compound & symmetry & case & functional & result \\
\hline
YCu4As2 & P42/mnm & (100) surface, 11.0 Å film & r²SCAN & mean distance to the nearest neighbour 2.501 Å; distance between the film's outermost nuclei 10.47 Å; shortest distance between two atoms 2.389 Å \\
Ga2Mn2Sn & P-3m1, No. 164 & (10-10) facet, slab thickness = 7.5 Å & PBEsol & work function 4.26 eV \\